With r²SCAN, we obtain for Au3GaAl8 (I4/mmm) an enthalpy of formation of -0.4 eV/atom. Calculations on NaBe4TaO7 (P63mc) with r²SCAN yield an enthalpy of formation of -2.9 eV/atom. With HSE06+D3, we obtain for Cs5AsSe4 (P2_1) an enthalpy of formation of -1.1 eV/atom. With r²SCAN, we obtain for NbW3C4 (P6_3/mmc) an enthalpy of formation of -0.2 eV/atom. With r²SCAN, we obtain for MnNi3 (P6_3/mmc) an enthalpy of formation of -0.2 eV/atom. Calculations on Sr7HgO8 (Fm-3m) with r²SCAN yield an enthalpy of formation of -2.6 eV/atom. Calculations on Gd3Al5O12 (Ia-3d) with r²SCAN yield an enthalpy of formation of -3.5 eV/atom. Calculations on Ti8Ru13Ge7 (R3m) with r²SCAN yield an enthalpy of formation of -0.7 eV/atom.